{"formula": "Fm-3m BaF2(111) on F-43m CdS(111)A, fit 2", "xc": "r2SCAN+rVV10 with HSE06 band edges", "VBM of BaF₂ relative to CdS [eV]": -3.90, "CBM of BaF₂ relative to CdS [eV]": 2.82}